Simulation summary

Within HSE06 on r2SCAN geometries, a Ga atom (neighbours O at 1.86, 1.88 and 1.91 Å; nearest metal Zn at 2.81 Å; 1.92 Å from the defect) with the most spin in its sphere at an O vacancy (charge +1; the missing O was bonded to 2 Ga and 1 Zn; nearest metals Ga at 1.9 Å, Zn at 2.3 Å, Ga at 2.4 Å, Ga at 2.9 Å and Ga at 3.3 Å) in gallium zinc oxide (amorphous, 2 Ga per 1 Zn) (remark: not checked against measurements; a learned potential made the glass; this method's Ga and In couplings were 30 to 70% too small in two measured radicals; the isotropic part lacks core polarization; this form is never the stable one in HSE06) is found to have a Fermi contact term of the ⁶⁹Ga nucleus of 2638 MHz, a ⁶⁹Ga principal hyperfine coupling (smallest in magnitude) of 2563 MHz, a gallium-69 principal hyperfine parameter A of intermediate magnitude of 2565 MHz and a principal value of A(⁶⁹Ga) with the largest magnitude of 2784 MHz.
A Ga atom (neighbours O at 1.83, 1.86, 1.86 and 1.89 Å; nearest metal Ga at 2.82 Å; 2.0 Å from the defect) at an O vacancy (charge +1; the missing O was bonded to 1 In and 2 Ga; nearest metals Ga at 1.8 Å, Ga at 2.0 Å, In at 3.1 Å, Ga at 3.2 Å and Zn at 3.3 Å) in amorphous In-Ga-Zn-O (In:Ga:Zn = 1:4:1) was studied in HSE06 on r2SCAN geometries (remark: not checked against measurements; a learned potential made the glass; this method's Ga and In couplings were 30 to 70% too small in two measured radicals; the isotropic part lacks core polarization; this form is never the stable one in HSE06), where its Fermi contact term of the ⁶⁹Ga nucleus equals 98.0 MHz, its ⁶⁹Ga principal hyperfine coupling (smallest in magnitude) equals 85.0 MHz, its gallium-69 principal hyperfine parameter A of intermediate magnitude equals 88.0 MHz and its principal value of A(⁶⁹Ga) with the largest magnitude equals 120 MHz.
A Ga atom (neighbours O at 1.83, 1.91, 1.97, 1.98 and 1.98 Å; nearest metal Ga at 2.72 Å; 4.62 Å from the defect) at an O vacancy (charge +1; the missing O was bonded to 3 Ga; nearest metals Ga at 1.7 Å, Ga at 2.1 Å, Ga at 2.4 Å, Ga at 2.6 Å and Ga at 3.3 Å) in a-Ga2O3 was studied in LAK on r2SCAN geometries (remark: not checked against measurements; a learned potential made the glass; the isotropic part lacks core polarization; this form is never the stable one in HSE06), where its Fermi contact term of the ⁶⁹Ga nucleus equals 38.3 MHz, its ⁶⁹Ga principal hyperfine coupling (smallest in magnitude) equals 36.0 MHz, its gallium-69 principal hyperfine parameter A of intermediate magnitude equals 36.4 MHz and its principal value of A(⁶⁹Ga) with the largest magnitude equals 42.5 MHz.
Within LAK on r2SCAN geometries, a Ga atom (neighbours O at 1.83, 1.90, 2.06 and 2.10 Å; nearest metal Ga at 2.76 Å; 1.48 Å from the defect) with the most spin in its sphere at an O vacancy (charge +1; the missing O was bonded to 3 Ga; nearest metals Ga at 1.5 Å, Ga at 1.9 Å, Ga at 2.2 Å, Ga at 3.2 Å and Ga at 3.6 Å) in gallium zinc oxide (amorphous, 5 Ga per 1 Zn) (remark: not checked against measurements; a learned potential made the glass; the isotropic part lacks core polarization; this form is never the stable one in HSE06) is found to have a Fermi contact term of the ⁶⁹Ga nucleus of 1504 MHz, a ⁶⁹Ga principal hyperfine coupling (smallest in magnitude) of 1451 MHz, a gallium-69 principal hyperfine parameter A of intermediate magnitude of 1455 MHz and a principal value of A(⁶⁹Ga) with the largest magnitude of 1605 MHz.
Within LAK on r2SCAN geometries, the metal with the most spin at an O vacancy (charge +1) in a-InGaZnO4 (cooling rate 270 K/ps) (remark: not checked against measurements; a learned potential made the glass; the isotropic part lacks core polarization; such forms are almost never the stable ones; some sites may ionize in a larger cell; some sites aren't minima in HSE06; some sites ionize in HSE06) is found to have an isotropic ⁶⁹Ga hyperfine coupling (mean over 12 sites where that is Ga) of 1614 MHz, an isotropic ⁶⁹Ga hyperfine coupling (lowest of 12 sites where that is Ga) of 913 MHz, an isotropic ⁶⁹Ga hyperfine coupling (highest of 12 sites where that is Ga) of 3119 MHz and a scatter (1σ) of the isotropic ⁶⁹Ga hyperfine coupling (over 12 sites where that is Ga) of 669 MHz.
Within HSE06 on r2SCAN geometries, a Ga atom (neighbours O at 1.82, 1.82 and 1.88 Å; nearest metal In at 3.01 Å; 1.71 Å from the defect) with the most spin in its sphere at an O vacancy (charge +1; the missing O was bonded to 2 In and 2 Ga; nearest metals Ga at 1.7 Å, In at 2.0 Å, In at 2.4 Å, Ga at 2.5 Å and Ga at 3.4 Å) in indium gallium oxide (amorphous, 1 In per 2 Ga) (remark: not checked against measurements; a learned potential made the glass; this method's Ga and In couplings were 30 to 70% too small in two measured radicals; the isotropic part lacks core polarization; this form is never the stable one in HSE06) is found to have a Fermi contact term of the ⁶⁹Ga nucleus of 1064 MHz, a ⁶⁹Ga principal hyperfine coupling (smallest in magnitude) of 999 MHz, a gallium-69 principal hyperfine parameter A of intermediate magnitude of 1001 MHz and a principal value of A(⁶⁹Ga) with the largest magnitude of 1192 MHz.
A Ga atom (neighbours O at 1.87, 1.88 and 1.97 Å; nearest metal Ga at 2.63 Å; 1.12 Å from the defect) with the most spin in its sphere at an O vacancy (charge +1; the missing O was bonded to 2 Ga and 1 Zn; nearest metals Ga at 1.1 Å, Ga at 2.1 Å, Zn at 2.4 Å, Zn at 3.1 Å and Zn at 3.6 Å) in amorphous In-Ga-Zn-O (In:Ga:Zn = 1:3:6) was studied in DFT-r2SCAN (remark: not checked against measurements; a learned potential made the glass; this method's Ga and In couplings were 30 to 70% too small in two measured radicals; the isotropic part lacks core polarization; this form is never the stable one in HSE06), where its Fermi contact term of the ⁶⁹Ga nucleus equals 914 MHz, its ⁶⁹Ga principal hyperfine coupling (smallest in magnitude) equals 850 MHz, its gallium-69 principal hyperfine parameter A of intermediate magnitude equals 858 MHz and its principal value of A(⁶⁹Ga) with the largest magnitude equals 1033 MHz.
Within LAK on r2SCAN geometries, a Ga atom (neighbours O at 1.83, 1.85 and 1.86 Å; nearest metal Ga at 3.02 Å; 1.81 Å from the defect) at an O vacancy (charge +1; the missing O was bonded to 2 Ga and 1 Zn; nearest metals Ga at 1.8 Å, Ga at 1.9 Å, Zn at 2.7 Å, Ga at 3.5 Å and Zn at 3.6 Å) in amorphous In-Ga-Zn-O (In:Ga:Zn = 1:3:2) (remark: not checked against measurements; a learned potential made the glass; the isotropic part lacks core polarization; this form is never the stable one in HSE06) is found to have a Fermi contact term of the ⁶⁹Ga nucleus of 798 MHz, a ⁶⁹Ga principal hyperfine coupling (smallest in magnitude) of 743 MHz, a gallium-69 principal hyperfine parameter A of intermediate magnitude of 745 MHz and a principal value of A(⁶⁹Ga) with the largest magnitude of 908 MHz.
Within DFT-r2SCAN, a Ga atom (neighbours O at 1.86, 1.89 and 1.91 Å; nearest metal Ga at 3.13 Å; 1.99 Å from the defect) with the most spin in its sphere at an O vacancy (charge +1; the missing O was bonded to 3 Ga; nearest metals Ga at 2.0 Å, Ga at 2.0 Å, Ga at 2.4 Å, In at 3.4 Å and Ga at 3.7 Å) in indium gallium oxide (amorphous, 1 In per 1 Ga) (remark: not checked against measurements; a learned potential made the glass; it may ionize in a larger cell; this method's Ga and In couplings were 30 to 70% too small in two measured radicals; the isotropic part lacks core polarization; this form is never the stable one in HSE06) is found to have a Fermi contact term of the ⁶⁹Ga nucleus of 3431 MHz, a ⁶⁹Ga principal hyperfine coupling (smallest in magnitude) of 3359 MHz, a gallium-69 principal hyperfine parameter A of intermediate magnitude of 3360 MHz and a principal value of A(⁶⁹Ga) with the largest magnitude of 3572 MHz.
Within HSE06 on r2SCAN geometries, a Ga atom (neighbours O at 1.87, 1.89, 1.90 and 1.92 Å; nearest metal In at 3.06 Å; 1.97 Å from the defect) at an O vacancy (charge +1; the missing O was bonded to 1 In, 1 Ga and 1 Zn; nearest metals Zn at 1.7 Å, Ga at 2.0 Å, In at 2.2 Å, Ga at 2.8 Å and Zn at 3.5 Å) in amorphous In-Ga-Zn oxide (In:Ga:Zn = 2:1:1) (remark: not checked against measurements; a learned potential made the glass; it may ionize in a larger cell; this method's Ga and In couplings were 30 to 70% too small in two measured radicals; the isotropic part lacks core polarization; this form is never the stable one in HSE06) is found to have a Fermi contact term of the ⁶⁹Ga nucleus of 92.0 MHz, a ⁶⁹Ga principal hyperfine coupling (smallest in magnitude) of 82.0 MHz, a gallium-69 principal hyperfine parameter A of intermediate magnitude of 84.0 MHz and a principal value of A(⁶⁹Ga) with the largest magnitude of 109 MHz.
Within LAK on r2SCAN geometries, a Ga atom (neighbours O at 1.84, 1.84 and 1.94 Å; nearest metal Ga at 3.14 Å; 1.8 Å from the defect) with the most spin in its sphere at an O vacancy (charge +1; the missing O was bonded to 2 In and 1 Ga; nearest metals Ga at 1.8 Å, In at 2.5 Å, In at 2.5 Å, Zn at 2.9 Å and Ga at 3.0 Å) in amorphous In-Ga-Zn-O (In:Ga:Zn = 2:3:1) (remark: not checked against measurements; a learned potential made the glass; it may ionize in a larger cell; the isotropic part lacks core polarization; this form is never the stable one in HSE06) is found to have a Fermi contact term of the ⁶⁹Ga nucleus of 2762 MHz, a ⁶⁹Ga principal hyperfine coupling (smallest in magnitude) of 2694 MHz, a gallium-69 principal hyperfine parameter A of intermediate magnitude of 2696 MHz and a principal value of A(⁶⁹Ga) with the largest magnitude of 2895 MHz.
A Ga atom (neighbours O at 1.83, 1.84, 1.87 and 1.91 Å; nearest metal Ga at 3.07 Å; 4.69 Å from the defect) at an O vacancy (charge +1; the missing O was bonded to 3 Ga; nearest metals Ga at 1.7 Å, Ga at 1.9 Å, Ga at 2.3 Å, In at 3.5 Å and Ga at 3.7 Å) in indium gallium oxide (amorphous, 1 In per 5 Ga) was studied in LAK on r2SCAN geometries (remark: not checked against measurements; a learned potential made the glass; the isotropic part lacks core polarization; this form is never the stable one in HSE06), where its Fermi contact term of the ⁶⁹Ga nucleus equals 30.0 MHz, its ⁶⁹Ga principal hyperfine coupling (smallest in magnitude) equals 28.2 MHz, its gallium-69 principal hyperfine parameter A of intermediate magnitude equals 28.6 MHz and its principal value of A(⁶⁹Ga) with the largest magnitude equals 33.3 MHz.
A Ga atom (neighbours O at 1.84, 1.84, 1.85 and 1.95 Å; H at 1.96 Å; nearest metal Zn at 2.84 Å; 1.96 Å from the defect) at an O vacancy holding one H (charge 0; as H on metal; the missing O was bonded to 1 Ga and 2 Zn; nearest metals Ga at 1.6 Å, Zn at 1.7 Å, Zn at 2.3 Å, Ga at 3.2 Å and Ga at 3.4 Å) in gallium zinc oxide (amorphous, 1 Ga per 1 Zn) was studied in LAK on r2SCAN geometries (remark: not checked against measurements; a learned potential made the glass; the isotropic part lacks core polarization; this form is never the stable one in HSE06), where its Fermi contact term of the ⁶⁹Ga nucleus equals -20.4 MHz, its ⁶⁹Ga principal hyperfine coupling (smallest in magnitude) equals -16.1 MHz, its gallium-69 principal hyperfine parameter A of intermediate magnitude equals -22.2 MHz and its principal value of A(⁶⁹Ga) with the largest magnitude equals -23.1 MHz.
A Ga atom (neighbours O at 1.85, 1.87 and 1.95 Å; nearest metal Zn at 2.81 Å; 1.97 Å from the defect) with the most spin in its sphere at an O vacancy holding one H (charge 0; as H on metal; the missing O was bonded to 2 Ga and 1 Zn; nearest metals Zn at 1.9 Å, Ga at 2.0 Å, Ga at 2.0 Å, Zn at 2.5 Å and Ga at 3.3 Å) in gallium zinc oxide (amorphous, 1 Ga per 2 Zn) was studied in LAK on r2SCAN geometries (remark: not checked against measurements; a learned potential made the glass; it may ionize in a larger cell; the isotropic part lacks core polarization; this form is never the stable one in HSE06), where its Fermi contact term of the ⁶⁹Ga nucleus equals 2455 MHz, its ⁶⁹Ga principal hyperfine coupling (smallest in magnitude) equals 2377 MHz, its gallium-69 principal hyperfine parameter A of intermediate magnitude equals 2382 MHz and its principal value of A(⁶⁹Ga) with the largest magnitude equals 2605 MHz.
Within HSE06 on r2SCAN geometries, a Ga atom (neighbours O at 1.84, 1.90, 1.93, 1.93 and 2.18 Å; nearest metal Ga at 2.86 Å; 3.8 Å from the defect) at an O vacancy (charge +1; the missing O was bonded to 1 Ga and 3 Zn; nearest metals Ga at 1.7 Å, Zn at 1.9 Å, Zn at 2.5 Å, Zn at 2.7 Å and Ga at 3.2 Å) in gallium zinc oxide (amorphous, 1 Ga per 5 Zn) (remark: not checked against measurements; a learned potential made the glass; this method's Ga and In couplings were 30 to 70% too small in two measured radicals; the isotropic part lacks core polarization; this form is never the stable one in HSE06) is found to have a Fermi contact term of the ⁶⁹Ga nucleus of 26.6 MHz, a ⁶⁹Ga principal hyperfine coupling (smallest in magnitude) of 23.9 MHz, a gallium-69 principal hyperfine parameter A of intermediate magnitude of 24.1 MHz and a principal value of A(⁶⁹Ga) with the largest magnitude of 31.6 MHz.
Within HSE06 on r2SCAN geometries, a Ga atom (neighbours O at 1.82, 1.93, 1.95, 1.99 and 2.02 Å; nearest metal Zn at 2.82 Å; 6.59 Å from the defect) at interstitial H (charge 0; as H on metal; nearest metals Ga at 1.8 Å, In at 2.0 Å, Zn at 2.4 Å, In at 2.5 Å and Ga at 2.8 Å) in amorphous In-Ga-Zn oxide (In:Ga:Zn = 3:2:1) (remark: a learned potential made the glass; the structure isn't a minimum in HSE06; this method's Ga and In couplings were 30 to 70% too small in two measured radicals; the isotropic part lacks core polarization; this form is never the stable one in HSE06) is found to have a Fermi contact term of the ⁶⁹Ga nucleus of -37.3 MHz, a ⁶⁹Ga principal hyperfine coupling (smallest in magnitude) of -36.6 MHz, a gallium-69 principal hyperfine parameter A of intermediate magnitude of -37.3 MHz and a principal value of A(⁶⁹Ga) with the largest magnitude of -37.9 MHz.